DFT results

- intermetallic RuCuAl₄ (P4/mmm, No. 123), neutral Al_Cu defect, biaxially strained by +0.75% in the (001) plane, supercell of 24 atoms, pure-element chemical potentials: PET-MAD-S 1.6 (machine-learned potential) E_f 0.83 eV
- silver rhodium chloride (Ag₂RhCl₆) (R-3, No. 148), neutral Oᵢ defect, supercell size: 36 atoms, reference: pure elements: LDA (remark: doubtful: it includes the strain energy of another functional's geometry) E_f 1.46 eV